1. clean (110) facet of rutile-structured TiO2, reaction Ti(CH3COO)4* + 4 H* (on O) → Ti vacancy holding 4 H + Ti(CH3COO)4(g) at a top Ti atom (originally bonded to 5 O), surface unit cell of 1.15 nm²: r²SCAN+rVV10 (remark: not checked against measurements; a state may be metastable; crowded by its periodic images; sensitive to the slab's thickness) ΔE_des of the etch product 3.21 eV